Task: estimate the TASK result for an Al dangling bond (backed by three N) with Zn in place of the Al near the interface of Si3N4 on the polar faces of Al0.25Ga0.75N (0.7 Å into the Al0.25Ga0.75N from interface 1, the metal face, (0001), of Al0.25Ga0.75N against Si3N4) (remark: one site in one model; one charge is only metastable; the same calculation in HSE06 missed its lab check).
Answer: 0/-1 CTL relative to the Al0.25Ga0.75N VBM 3.82 eV and -1/-2 CTL relative to the Al0.25Ga0.75N VBM 4.55 eV

Q: What does DFT-HSE06 give for a V_O–F complex near the SiO2/polar Al0.25Ga0.75N interface (1.0 Å into the amorphous SiO2 from interface 1, the metal face, (0001), of Al0.25Ga0.75N against SiO2) (remark: one site in one model; a metastable level; this method missed its lab check)?
A: The +1/0 CTL relative to the Al0.25Ga0.75N VBM is 3.72 eV and the 0/-1 CTL relative to the Al0.25Ga0.75N VBM is 3.31 eV.

Q: What does DFT-HSE06 give for an N dangling bond (backed by two Ga and one Al) with added F near the interface of Al2O3 on Al0.25Ga0.75N(0001) (1.3 Å into the Al0.25Ga0.75N from interface 2, the N face, (000-1), of Al0.25Ga0.75N against Al2O3) (remark: one site in one model; a lower structure may be missing; the passivant doesn't stay bonded at the defect; the defect moves or rebonds away from this site; this method missed its lab check)?
A: The 0/-1 CTL relative to the Al0.25Ga0.75N VBM is 1.36 eV and the -1/-2 CTL relative to the Al0.25Ga0.75N VBM is 2.04 eV.

Q: What does DFT-HSE06 give for V_Ga close to the coherent Al0.25Ga0.75N/GaN(0001) heterointerface, Al0.25Ga0.75N strained to GaN (1.6 Å into the GaN from interface 2, the N face, (000-1), of GaN against Al0.25Ga0.75N, at a site bonded to 4 N) (remark: one site in one model; this method missed its lab check)?
A: The -1/-2 CTL relative to the Al0.25Ga0.75N VBM is 2.01 eV, the Ec − E(-1/-2), Al0.25Ga0.75N is 1.71 eV, the -2/-3 CTL relative to the GaN VBM is 2.23 eV, the Ec − E(-2/-3), GaN is 0.99 eV, the -2/-3 CTL relative to the Al0.25Ga0.75N VBM is 2.42 eV and the Ec − E(-2/-3), Al0.25Ga0.75N is 1.29 eV.